r2SCAN+rVV10 run on vacuum-separated ZrO2 (011) slab containing 6 cation planes and constructed from the non-centrosymmetric orthorhombic structure (space group Pca2_1), polar c axis, OH⁻ groups added to the positive face and H⁺ ions to the negative face, 1 of each per 38 Å² surface cell (remark: not checked against measurements; the bare film is only metastable; sensitive to the arrangement of H) finished: ionization energy shift with respect to the bare film (referenced to the bulk band edge, average of both faces) = 0.23 eV